Calculated properties

r2SCAN predicts that CaRh6As4 (P-6m2) has an incompressibility of 186 GPa.
r2SCAN gives ScNi2Si2 (103) (I4/mmm) (nonmagnetic calculation) an E_surf of 1.63 J/m2.
HSE06 predicts that AgPtPS2 (Cmc2_1) has a calculated Eg of 0.89 eV.
r2SCAN, with independent particles predicts that Nb4CN3 (R-3m) (gap: HSE06, wavelength: 248, period: 100, width: 30, height: 100) has a film RI at 248 nm of 2.69 and a k_film(248 nm) of 1.64.